First-principles data

Task: estimate the HSE06-D3(BJ)//r2SCAN+rVV10 result for the reaction [C6H6N]* + MoO2Cl2 → Cl* + [C6H6N]MoO2Cl at a full inhibitor layer of aniline (bound by aniline + NH2* → C6H6N* + NH3; 3.8 per nm²), less one molecule per cell, on aminated monoclinic HfO2(001), with 3.8 bridging NH2 and 3.8 bridging OH per nm² (1.06 nm² cell) (remark: not checked against measurements; in the adsorbed product the ligand only bridges to the surface; the slab has a lower form).
Answer: final-state energy with products adsorbed, relative to reactants at infinite separation -1.47 eV